Calculated properties

We ran r²SCAN on the (001) surface of SiCCl3F3 (C2/m) and found that its surface energy γ is 0.02 J/m².
When KHoS2 (#166) is calculated with HSE06 (remark: 4f levels left out), the calculated energy gap is 3.27 eV.
We ran r²SCAN on TiNb2C3(10-1) surface (#12) and found that its work function Φ is 3.63 eV.
We ran r2SCAN+rVV10 on LaAuSb2(112) surface (#129) and found that its surface energy γ is 0.90 J/m².
We ran HSE06 on KTb2CuS4 (#63) (remark: 4f levels left out) and found that its calculated minimum vertical gap between the valence and conduction bands is 2.01 eV and its calculated fundamental gap including spin–orbit effects is 1.83 eV.
We ran r2SCAN+rVV10 on Nb3Mo7(201) surface (#12) and found that its surface energy γ is 3.44 J/m².
When MgCdGe2P4 (I-4) is calculated with derived from HSE06, and from the study of doping limits (r2SCAN, against HSE06's band edges), the doping-limit window width is 1.44 eV.
We ran r2SCAN+rVV10 on PtZn15Sn16Sb16P16 (P1) and found that its net spin moment is 0.00 μB per atom.
When Zn2Si2SbAs3 (#5) (start: r²SCAN, carriers: holes) is calculated with G0W0 from r2SCAN, the m_h* (G0W0, lightest direction) is 0.26 m_0, the one-shot GW effective mass of holes in the heaviest direction is 0.46 m_0, the assured valence-band density of states effective mass in the G0W0 approximation is 0.33 m_0, the G0W0 Fermi surface complexity factor for holes is 0.9 and the assured hole Fermi-surface complexity factor N_v*K* at the G₀W₀ level is 0.9.
We ran r²SCAN on ReGaGe (#107) and found that its net spin moment is 0.00 μB per atom.
When Ti3B4 (Immm) is calculated with r²SCAN, the volumetric mass density is 4.58 g/cm^3, the decomposition energy (negative if stable) is -3 meV atom⁻¹, the E_coh per atom is 6.54 eV/atom and the DOS at E_F is 0.30 per eV per atom. Measurements on it find a density of 4.558 g/cm³ (X-ray density).
We ran r²SCAN on AgZnInTe3 (Cm) and found that its E_f is -0.42 eV/atom.
When CuAl5Se8(310) surface (#216) is calculated with r²SCAN (remark: perhaps lowered by a distortion), the surface energy γ is 0.47 J/m².
We ran r²SCAN on Tb3InS(201) surface (#62) (remark: on the In side of (201), with the saddle 0.55 eV below the gas) and found that its r2SCAN E_act for surface dissociation of NH3 (gas-phase initial state) is 0.00 eV.
When CdGaON (#29) is calculated with r2SCAN+rVV10, the B_0 is 152 GPa.
We ran r2SCAN+rVV10 on Bi3SnS6(201) surface (#36) (remark: perhaps lowered by a distortion) and found that its surface energy γ is 0.39 J/m².
When Na2MnO2 (#15) is calculated with HSE06, the calculated minimum vertical gap between the valence and conduction bands is 2.26 eV.
We ran r2SCAN+rVV10 on Sc5Se6 (#12) and found that its shear modulus of elasticity is 50 GPa and its tensile modulus is 123 GPa.
We ran r²SCAN on Fe4RhAl2(01-15) surface (#166) and found that its surface energy γ is 2.21 J/m².
When Sr4Bi3(332) surface (#220) is calculated with r²SCAN, the surface energy γ is 0.55 J/m².
When LiPdAl2 (#225) is calculated with PBEsol, the volumetric mass density is 5.03 g/cm^3, the decomposition energy (negative if stable) is -29 meV atom⁻¹ and the DOS at E_F is 0.23 per eV per atom.
When U2Pt3Al(110) surface (#12) (sites: 1) is calculated with RPA, on RPBE's structures, the RPA adsorption energy of H is -0.21 eV.
We ran r²SCAN on MgZr4C3 (#194) and found that its E_f is -0.79 eV/atom.
When NaGe2N3 (Cmc21) is calculated with r2SCAN+rVV10, the stabilisation energy of the self-trapped hole relative to the delocalised hole is 0.41 eV and the self-trapped hole (STH) level above E_v is 1.18 eV.